DFT results

At the DFT-PBEsol level, the band of the up-and-down vibration of H bonded to three Ru (the lower in wavenumber of 2 such; one mode per cell) at the reacting site after the step SiH2* → SiH* + H* (earlier: SiH4 dissociates at its bond to H, then the fragment gives H to the face) on adsorbate-free Ru(0001) (1.0 nm² surface cell) (remark: not checked against measurements; one H had left the Si atom beforehand, which the equation doesn't show; the product may have lower forms) shows an integrated IR absorption intensity per cell, polarised along the surface normal of 0.0 km/mol.

According to DFT-PBEsol, the band of the antisymmetric N-C stretch of CH3 bonded to N (the higher in wavenumber of 2 such; one mode per cell) at the reacting site after the step O-H* + SiMe2(NMe2)2 → O-SiMe(NMe2)2* + CH4 on α-cristobalite SiO2(101) surface with 4.9 single silanol groups per nm² (1.6 nm² surface cell) (remark: not checked against measurements; the product may have lower forms; rough, from few k-points) has an in-plane IR intensity per cell (x + y) of 41 km/mol.